First-principles data

Within r²SCAN+rVV10//rev-vdW-DF2, H loss from cyclo[CH(O)CH2CHCHCHCH]* to the surface, giving cyclo[CCHCH2CH(O)CHCH]* + H*, on Ru(10-15) (remark: not checked against measurements) is found to have a reaction energy with each species adsorbed separately of 0.03 eV.
the reaction TiI2* + H* → TiI* + HI* on N/Ti-terminated TiN(100) was studied in RPBE//rev-vdW-DF2 (remark: this method puts whole depositions too far uphill), where its reaction energy with each species adsorbed separately equals 2.28 eV.
the dissociation of adsorbed BO into adsorbed B and O on Mo(321) was studied in r²SCAN+rVV10//rev-vdW-DF2 (remark: not checked against measurements), where its reaction energy with each species adsorbed separately equals -0.04 eV.
Within optB88-vdW//rev-vdW-DF2, *CH3C(CH)OH → *CH3C(CH)O + *H over Cu(111) (remark: not checked against measurements) is found to have a reaction energy with each species adsorbed separately of -0.12 eV.
Within optB88-vdW//rev-vdW-DF2, splitting of surface-bound Ir(CH3C(O)CC(CH3)O)(C2H4)2 into surface-bound Ir(C2H4)2 and CH3C(O)CC(CH3)O on iridium(111) (remark: this method puts whole depositions too far uphill) is found to have a reaction energy with each species adsorbed separately of -0.44 eV.
The etch step (*O)2Si(CH3)2 + HF(g) → (*O)2SiF(CH3) + CH4(g) (HF replacing CH3) on a-SiO2 surface at a coverage of 4.1 Si-CH3 nm⁻² (cleavage of the 1.84 Å bond of the Si initially coordinated by O at 1.64 and 1.65 Å and C at 1.84 and 1.85 Å, cell area 1.45 nm²) was studied in HSE06-D3(BJ)//r²SCAN+rVV10 with a CCSD(T) cluster correction (remark: not checked against measurements; may include the release of crowding strain; one patch of a glass that a learned potential made; one site of one small amorphous model), where its E(separated products) − E(separated reactants) equals -2.28 eV, its energy change on forming the adsorbed products from the separated reactants equals -2.36 eV and its E_des of the gaseous product equals 0.08 eV.
Within r²SCAN+rVV10, the reaction Hf(NEtMe)4 → C12H31HfN4* + H* (by C-H scission; Hf(NEtMe)4 = tetrakis(ethylmethylamido)hafnium) at a full inhibitor layer of aniline (bound by aniline → C6H6N* + ½ H2; 2.0 per nm²) on W(110) (clean surface) (simulation cell cross-section 1.48 nm²) (remark: not checked against measurements) is found to have a ΔE_r for forming the adsorbed products from the non-interacting reactants of -1.44 eV.